Computed values

Calculations on the (100) surface of Ga$_{2}$BN$_{3}$ in Imm2, no. 44 (film 5.9 angstroms in thickness) with GGA-PBEsol yield a surface energy of 1.57 J/m².

With PET-OMat-S (machine-learned potential), we obtain for the (110) surface of orthorhombic WP (film 4.2 angstroms in thickness) a surface energy of 1.93 J/m².

Calculations on the (100) surface of PbSn$_{4}$Se$_{5}$ in C2/m, no. 12 (film 12.2 angstroms in thickness) with MACE-MPA-0 (machine-learned potential) (remark: doubtful: the cells may differ in a second way, such as a distortion that only some of them made, so their differences needn't come from the stated change) yield a surface energy of 0.22 J/m².

With HSE, we obtain for the (100) surface of Ni3Fe in P4/nmm (4.9 Å film) (remark: doubtful: it includes the strain energy of another functional's geometry) a surface energy of 1.80 J/m².

With r2SCAN+rVV10+SOC, we obtain for the (11$\bar{2}$0) surface of ordered Ba$_{0.5}$Ca$_{0.5}$S in P6$_{3}$/mmc, no. 194 (film 6.2 angstroms in thickness) a surface energy of 0.87 J/m².

With HSE, we obtain for the (11-20) surface of KScSe2 in R3m (9.8 Å film) a surface energy of 0.51 J/m².

Calculations on the (10$\bar{1}$0) surface of CoAg in P$\bar{3}$m1, no. 164 (film 7.0 angstroms in thickness) with r²SCAN yield a surface energy of 1.08 J/m².

Calculations on the (100) surface of CsNaSb in I4/mmm (8.2 Å film) with r2SCAN+rVV10 yield a surface energy of 0.42 J/m².

Calculations on the (10$\bar{1}$0) surface of Sc$_{3}$Rh$_{4}$Cu in R$\bar{3}$m, no. 166 (film 6.4 angstroms in thickness) with rev-vdW-DF2 (remark: doubtful: it includes the strain energy of another functional's geometry) yield a surface energy of 2.11 J/m².

Calculations on the (110) surface of CdSiN$_{2}$ in I$\bar{4}$2d, no. 122 (film 16.9 angstroms in thickness) with r²SCAN yield a surface energy of 1.99 J/m².

With r²SCAN, we obtain for the (10$\bar{1}$1) surface of Li$_{2}$CaAg$_{2}$P$_{2}$ in R$\bar{3}$m, no. 166 (film 3.6 angstroms in thickness) a surface energy of 1.09 J/m².

With r²SCAN, we obtain for the (100) surface of CuTa$_{2}$O$_{6}$ in Imm2, no. 44 (film 11.3 angstroms in thickness) a surface energy of 1.10 J/m².

Calculations on the (110) surface of Hf2MoRu in P4/mmm (4.6 Å film) with r²SCAN yield a surface energy of 2.26 J/m².

With PET-MAD-S 1.6 (machine-learned potential), we obtain for the (101) surface of Pd$_{5}$Ag in P4/mmm, no. 123 (film 10.7 angstroms in thickness) a surface energy of 1.63 J/m².

With GGA-PBEsol, we obtain for the (0001) surface of Co2Sn3 in P63/mmc (18.9 Å film) a surface energy of 0.85 J/m².

Calculations on the (001) surface of TaNb$_{6}$Mo$_{2}$ in C2/m, no. 12 (film 9.2 angstroms in thickness) with PET-OMat-S (machine-learned potential) yield a surface energy of 2.26 J/m².